## Ruddlesden–Popper Ba3Zr2O7
SevenNet-0 (machine-learned potential) results
second-order elastic constant C44: 52.63 GPa
VRH Poisson's ratio: 0.270
polycrystalline longitudinal sound velocity: 5.835 km s⁻¹
polycrystalline shear wave velocity: 3.277 km s⁻¹
Debye temperature (elastic): 425.1 K

## In4AlN5 in #139
SevenNet-0 (machine-learned potential) results
second-order elastic constant C44: 92.30 GPa
VRH Poisson's ratio: 0.308
polycrystalline longitudinal sound velocity: 6.138 km s⁻¹
polycrystalline shear wave velocity: 3.231 km s⁻¹
Debye temperature (elastic): 465.5 K

## HfNb3Si3Ge in #6, +0.5% uniaxial strain along [010]
PBE results
D(E) averaged from about 0.2 eV below to about 0.2 eV above EF: 0.574 states/eV per atom
strain energy per atom: 0.207 meV/atom
longitudinal stress in uniaxial tension (+) or compression (−): 0.773 GPa

## LaYO3 in #156, at 2.5 GPa
PBEsol results
computed minimum direct energy gap: 4.336 eV